Calculated properties

SnZnY₂ in P2₁/m, no. 11 by r2SCAN meta-GGA -> lattice constant a 5.999 Å, lattice constant b 4.227 Å, lattice constant c 8.601 Å, density 5.818 g/cm³, mean distance to the nearest neighbour 2.917 Å, β of the conventional cell 108.7 °
HfPd2Cu in Pmmn, (100) surface, 9.1 Å film by OFR2 (remark: doubtful: it includes the strain energy of another functional's geometry) -> surface energy 1.77 J/m²
NiCaSb₂(100) surface in P4/nmm, no. 129, thickness t = 10.8 Å by mBEEF (remark: doubtful: it includes the strain energy of another functional's geometry) -> surface energy 0.78 J/m²
ScTiNi in Pnma, (001) surface, 7.3 Å film by HSE06 hybrid DFT (remark: doubtful: it includes the strain energy of another functional's geometry) -> surface energy 1.97 J/m²
KH₃Cu₂P₂O₈F₂ in C2/m, no. 12 by r2SCAN meta-GGA -> lattice constant a 9.083 Å, lattice constant b 6.352 Å, lattice constant c 7.825 Å
Mo₃Ta in P4/mmm, no. 123 by optPBE-vdW -> density of states within about 0.4 eV of the Fermi level 0.558 states/eV per atom
CuTiGe in Pnma, (010) surface, 5.7 Å film by r2SCAN meta-GGA -> mean distance to the nearest neighbour 2.468 Å, distance between the film's outermost nuclei 4.323 Å, shortest distance between two atoms 2.376 Å
AlCuRh₂(110) surface in Fm-3m, no. 225, thickness t = 10.4 Å by r2SCAN meta-GGA -> mean distance to the nearest neighbour 2.527 Å, distance between the film's outermost nuclei 8.518 Å, shortest distance between two atoms 2.499 Å